Q: What does RPBE at r2SCAN's lattice give for the vacancy–H complex (Vac_{O}–H_{i}) in cubic yttrium oxide (No. 206) (defect charge +1, C1 point symmetry) (remark: the H fills the vacancy)?
A: The interatomic distance d_H–Y from the defect H, averaged over 3 adjacent Y atoms is 2.362 Å.